Computed values

At the hybrid DFT (HSE06) level, the (110) surface of AuCuSi (space group F-43m) (8.1 Å film) shows a calculated band gap Eg of 0.00 eV.
At the DFT (r2SCAN) level, Mn substituting for Li in LiNbO2 (space group P63/mmc) (12.5% Mn) shows an a-axis lattice constant of 2.909 Å, a unit-cell parameter c of 10.58 Å, an average distance from the dopant site to its 6 nearest neighbors of 2.143 Å and a ΔV/V (per-atom volumes) of 1.786 %.
At the DFT (r2SCAN) level, the (11-20) surface of Cd3Hg2Se5 (space group No. 160) (4.3 Å film) shows a conduction band minimum below the vacuum level of 3.92 eV.
At the DFT (r2SCAN) level, the (11-20) surface of SrRuFeO6 (space group P312) (7.6 Å film) shows a net magnetic moment μ of 0.44 μB per atom.
According to HSE06+D3, In3GaTeSe3 (space group No. 6) has a calculated band gap Eg of 1.00 eV.
At the PET-OMat-S (machine-learned potential) level, Sr substituting for Ca in Ca2YCu4Ge4 (space group C2/m) (1 in 6) shows an energy of substitution of 0.52 eV.
At the PET-MAD-S 1.6+D3(BJ) (machine-learned potential) level, CaPS3 (space group No. 148) shows a bulk modulus B of 25 GPa.
At the hybrid DFT (HSE06) level, the (100) surface of Co2Pd2Ni5 (space group C2/m) (10.2 Å film) (remark: doubtful: it includes the strain energy of another functional's geometry) shows an E_surf of 1.64 J m⁻².
At the DFT-PBEsol level, a substitutional Ga impurity at the Al site in Sc6Al2CO (space group No. 225) (1 in 8) shows an energy of substitution of -0.41 eV.
According to DFT (r2SCAN), a substitutional Hg impurity at the Zn site (site 1 of 2) in ScZr5Zn4 (space group No. 123) (1 in 16) has an energy of substitution of 0.32 eV.
According to MS-PBEl, Na substituting for Sr in SrCuSeF (space group P4/nmm) (25% Na) (remark: doubtful) has a net magnetic moment of the simulation cell (spin only) of 0.319 μ_B and a maximum site-projected spin moment of 0.040 μ_B.
At the DFT-PBEsol level, the (10-10) surface of Ag2Cr2TiSe6 (space group No. 162) (10.8 Å film) shows a vacuum work function of 4.99 eV.
According to DFT (r2SCAN), the (11-20) surface of BaZn2Sb2 (space group No. 164) (9.1 Å film) has a ⟨dNN⟩ of 2.814 Å, a geometric slab thickness excluding atomic radii of 7.138 Å and a separation of the closest pair of atoms of 2.627 Å.
At the HSE12s level, α-Ta2C (space group P-3m1) shows a N(E) within ~0.4 eV of EF of 0.211 states/eV per atom.
At the DFT (r2SCAN) level, a neutral B-on-Fe antisite (14-fold site) in Fe12B5Si (space group Immm) (36-atom cell, from the pure elements) (remark: doubtful: the cells may differ in a second way, such as a distortion that only some of them made, so their differences needn't come from the stated change) shows an E_f of 2.35 eV.
At the DFT (r2SCAN) level, the (10-11) surface of Ba2Ca7 (space group No. 162) (10.1 Å film) shows a N(E) within ~0.2 eV of EF of 1.414 states/eV per atom.
At the PET-MAD-S 1.6 (machine-learned potential) level, the (10-10) surface of Ca2Cu3Ga (space group P63/mmc) (13.8 Å film) shows an E_surf of 0.75 J m⁻².
According to DFT (LDA), Y2Zr2N3 (space group No. 12) has a N(E) within ~0.2 eV of EF of 0.362 states/eV per atom.
According to DFT (r2SCAN), the (10-11) surface of VCu2 (space group P6/mmm) (10.0 Å film) has a calculated band gap Eg of 0.00 eV.
According to DFT (r2SCAN), ZrRuIn (space group No. 63) has a mean atomic volume of 19.1 Å³/atom.
According to DFT (r2SCAN), Y5SiSe5 (space group No. 12) has a N(E) within ~0.4 eV of EF of 0.210 states/eV per atom.
According to HISS, PtAu5Sn6Sb6 (space group P1) (far pair) (remark: doubtful: it includes the strain energy of another functional's geometry) has an E(pair) − E(isolated defects) of -0.025 eV.
According to DFT (r2SCAN), a neutral La vacancy defect in LaPtSi2 (space group No. 63) (32-atom cell) has a mean radial displacement of the defect's first coordination shell (positive outward) of -0.013 Å and a max. displacement of host atoms of 0.090 Å.
According to vdW-DF2, a neutral H vacancy in a sheet of LuHCl (24-atom cell) has a calculated largest gap near EF of 0.253 eV and a calculated E_LUMO − E_HOMO of 0.000 eV.
According to HISS, a substitutional Cu impurity at the Mn site (4-fold site) in Mn5NiS8 (space group No. 119) (1 in 10) has a net magnetic moment of the simulation cell (spin only) of 22 μ_B and a maximum site-projected spin moment of 4.033 μ_B.
According to r²SCAN+SOC, the (010) surface of Ba2CaF6 (space group No. 71) (11.9 Å film) has a calculated minimum vertical band gap of 4.177 eV.
According to hybrid DFT (HSE06), the (100) surface of NaAgN2O4 (space group Fdd2) (9.6 Å film) has a calculated minimum vertical band gap of 3.775 eV.
At the DFT (r2SCAN) level, Bi substituting for Si (site 3 of 3) in Nb5Si3 (space group Fmmm) (1 in 12) shows an energy of substitution of 4.41 eV.
According to DFT (r2SCAN), Bi substituting for S in KLiS (space group P63/mmc) (1 in 8) has an energy of substitution of 3.94 eV.
According to DFT (r2SCAN), Ca2Pd2In (space group C2/c) has a mean atomic volume of 22.9 Å³/atom.
According to MACE-MPA-0 (machine-learned potential), CsCuCoS2 (space group No. 119) has a mean atomic volume of 21.6 Å³/atom.
At the hybrid DFT (HSE06) level, SrAgTeF (space group No. 129) shows a formation energy per atom of -2.10 eV atom⁻¹.